Calculated properties

formula, method, total energy change from the initial state [eV]
"Si: silicon with 1 F, 3 Si and 1 H added, in charge state +2, structure 43d73c", PBEsol, 1.06